Computed values

Mn5Co6Ge (P-3m1), (10-12) surface by r²SCAN => surface energy 2.2 J/m²
RbY2AgS4 (Cmcm, orthorhombic) by r²SCAN+rVV10 => formation energy -1.9 eV per atom
Ge4SiSe6 (Cc), Ga on Si's site by a hydrogen-like model (on r²SCAN+rVV10's band mass) (remark: a hydrogen-like estimate) => defect's acceptor level, above the valence-band top 0.03 eV, defect's deepest level, from the nearer band edge 0.03 eV
LiTiVO4 (Imma) by r²SCAN+U => net magnetic moment 0.0 μB per atom
Mg2Cd2Te3Se (P-4m2, tetragonal) by DD-r²SCANH with spin-orbit coupling => calculated band gap 2.3 eV
Ba5Nb5O17 (Immm, orthorhombic) by PBEsol => bulk modulus 107 GPa
AgMg2GaSe4 (I-42m), (101) surface by r²SCAN+rVV10 => surface energy 0.6 J/m²
ThNiAl (P-62m), (21-30) surface, no spin by r²SCAN => surface energy 1.6 J/m²
HfCo3 (Pm-3m) by r²SCAN => calculated band gap 0.0 eV
Zr3AgN (Cmcm, orthorhombic) by r²SCAN, harmonic => lowest optical phonon at Γ (negative if imaginary) by r2SCAN 89 cm⁻¹, highest phonon at Γ without the LO shift by r2SCAN 526 cm⁻¹, lowest phonon among the waves that double the cell (negative if imaginary) by r2SCAN 52 cm⁻¹, most imaginary phonon (negative, or 0 if there is none) by r2SCAN 0 cm⁻¹, top of the phonon spectrum by r2SCAN 531 cm⁻¹, mean phonon frequency by r2SCAN 218 cm⁻¹
wurtz-stannite Cu2HgSiS4, (010) face by the study of adsorption in HSE06+D4 (starting from r²SCAN's structures) (remark: at this coverage) => adsorption energy of H by HSE06+D4 1.17 eV
MoSeS (P-3m1), C on S's site by the study of a defect (r²SCAN+rVV10, against HSE06's band edges) => defect's formation energy in mid-gap, under the growth that favours it 2.45 eV